{"compound": "SrAl4Ga2", "space_group": "Pmm2", "method": "rSCAN", "remark": "doubtful: it includes the strain energy of another functional's geometry", "formation energy per atom [eV per atom]": -0.19}